At the PBE0@PBE level, the (110) surface of SiSe2 in I-42d (10.0 Å film) shows an electron affinity (EA) of 3.6 eV.
At the HSE level, a 2D sheet of plumbous bromide in R-3m (1L) shows an electron affinity (EA) of 4.0 eV.